At the r2SCAN+D3(BJ)+SOC level, Sr2Al3 (Fdd2, no. 43) (constrained to the Ca2Al3 lattice) shows a density of states N(E) averaged over approximately EF ± 0.2 eV of 0.548 states/eV per atom.